{"formula": "Mg3SSe2", "sg": "Immm", "case": "(100) surface, 9.5 Å film", "xc": "HSE06", "mean nearest-neighbour (NN) spacing [Å]": 2.567, "film thickness (nucleus to nucleus) [Å]": 7.801, "minimum distance between any two atoms [Å]": 2.459}
{"formula": "Hf-V-Pt compound Hf₂VPt", "sg": "P4/mmm", "case": "(110) surface, d_slab = 9.2 Å", "xc": "r²SCAN", "mean nearest-neighbour (NN) spacing [Å]": 2.769, "film thickness (nucleus to nucleus) [Å]": 7.056, "minimum distance between any two atoms [Å]": 2.746}
{"formula": "Fe3B2", "sg": "P4/mbm", "case": "(101) surface, 5.0 Å film", "xc": "PBEsol", "mean nearest-neighbour (NN) spacing [Å]": 1.953, "film thickness (nucleus to nucleus) [Å]": 4.268, "minimum distance between any two atoms [Å]": 1.779}
{"formula": "NbRhPtCu", "sg": "I-4m2", "case": "(100) surface, 7.8 Å film", "xc": "r²SCAN", "mean nearest-neighbour (NN) spacing [Å]": 2.646, "film thickness (nucleus to nucleus) [Å]": 5.941, "minimum distance between any two atoms [Å]": 2.605}
{"formula": "FrSnAs", "sg": "P63mc", "case": "(10-10) surface, 11.0 Å film", "xc": "r²SCAN", "mean nearest-neighbour (NN) spacing [Å]": 3.008, "film thickness (nucleus to nucleus) [Å]": 10.55, "minimum distance between any two atoms [Å]": 2.667}
{"formula": "Pb₄GeTe₅ (110)", "sg": "I4", "case": "d_slab = 21.3 Å", "xc": "HSE06", "mean nearest-neighbour (NN) spacing [Å]": 3.000, "film thickness (nucleus to nucleus) [Å]": 19.79, "minimum distance between any two atoms [Å]": 2.767}
{"formula": "Pb₂Cs₂STe₂ (010)", "sg": "C2/m", "case": "d_slab = 5.2 Å", "xc": "HSE06", "mean nearest-neighbour (NN) spacing [Å]": 2.944, "film thickness (nucleus to nucleus) [Å]": 3.878, "minimum distance between any two atoms [Å]": 2.689}
{"formula": "Y2IrSi", "sg": "Amm2", "case": "(010) surface, 4.1 Å film", "xc": "r²SCAN", "mean nearest-neighbour (NN) spacing [Å]": 2.572, "film thickness (nucleus to nucleus) [Å]": 2.440, "minimum distance between any two atoms [Å]": 2.350}
{"formula": "Sr-Ca-Au-Zn compound SrCaAuZn", "sg": "Amm2", "case": "(010) surface, d_slab = 6.5 Å", "xc": "r²SCAN", "mean nearest-neighbour (NN) spacing [Å]": 2.907, "film thickness (nucleus to nucleus) [Å]": 4.452, "minimum distance between any two atoms [Å]": 2.618}
{"formula": "AlIn₂N₂P (010)", "sg": "Imm2", "case": "d_slab = 7.5 Å", "xc": "PBEsol", "mean nearest-neighbour (NN) spacing [Å]": 2.206, "film thickness (nucleus to nucleus) [Å]": 5.409, "minimum distance between any two atoms [Å]": 1.925}
{"formula": "BaBi₂O₆ (barium bismuth oxide)", "sg": "P3̄1m", "case": "(101̄1) surface, d_slab = 3.7 Å", "xc": "HSE06", "mean nearest-neighbour (NN) spacing [Å]": 2.098, "film thickness (nucleus to nucleus) [Å]": 2.686, "minimum distance between any two atoms [Å]": 1.959}
{"formula": "ZnCd₄S₃Se₂ (010)", "sg": "Cm", "case": "d_slab = 4.1 Å", "xc": "HSE06", "mean nearest-neighbour (NN) spacing [Å]": 2.410, "film thickness (nucleus to nucleus) [Å]": 2.958, "minimum distance between any two atoms [Å]": 2.255}